DFT results

Ca₃AsBrCl₂ (P4/mmm, No. 123); rVV10; θ_D from elastic constants: 321.9 K
SnHfO₃ (R3m, No. 160); LDA; θ_D from elastic constants: 372.6 K
BeZnS₂ (Pmn2₁, No. 31); PET-MAD-S 1.6 (machine-learned potential); θ_D from elastic constants: 485.1 K
Na2MnSnI6 (R3); PBEsol; θ_D from elastic constants: 133.4 K
TaNbNi (Cmmm, No. 65); MACE-MPA-0 (machine-learned potential); θ_D from elastic constants: 246.3 K
ZnBe₄Se₂Te₃ (I-4m2, No. 119); PBEsol; θ_D from elastic constants: 332.2 K
Cd₂MgSTe₂ (Cm, No. 8); PBEsol; θ_D from elastic constants: 183.8 K
Y₂CuAl₃ (Cm, No. 8); HSE06; θ_D from elastic constants: 427.2 K
SrLa₂S₂F₄ (I4/mmm, No. 139); PBEsol; θ_D from elastic constants: 379.2 K
Zr₂VB₄ (Immm, No. 71); PBEsol; θ_D from elastic constants: 742.3 K
NbRu₂Pt (P4/mmm, No. 123); PBEsol; θ_D from elastic constants: 476.9 K
Hg4STeSe2 (Cm); SG4; θ_D from elastic constants: 137.9 K
MgV₂Te₄ (C2/m, No. 12); PBEsol; θ_D from elastic constants: 246.3 K
monoclinic wolframite ScNbO₄; r²SCAN; θ_D from elastic constants: 559.6 K
TaPdAl (I4mm); HSE06; θ_D from elastic constants: 377.1 K
CaMgTl2Br6 (R-3); r²SCAN; θ_D from elastic constants: 110.7 K
ZrCuIn2 (P4/mmm); HSE06; θ_D from elastic constants: 327.1 K
MgYAuCu (F-43m, No. 216); PBEsol; θ_D from elastic constants: 201.5 K
RbLiTeBr₆ (P312, No. 149); PBEsol+D3 (remark: doubtful: it relaxed to a cell whose proportions differ from the given one's by over 8%); θ_D from elastic constants: 106.3 K
Zn₂HgSTe₂ (Imm2, No. 44); PBEsol; θ_D from elastic constants: 200.9 K
Na₂HgSiSeTe₃ (Cm, No. 8); PET-OMat-S (machine-learned potential); θ_D from elastic constants: 135.8 K
Y2GaCu3O6 (C2/m); MACE-MPA-0 (machine-learned potential); θ_D from elastic constants: 368.1 K
Cu₃NbSe₃Te (R3m, No. 160); PBEsol; θ_D from elastic constants: 242.1 K
CdSnSe (P3m1, No. 156); PBEsol; θ_D from elastic constants: 190.3 K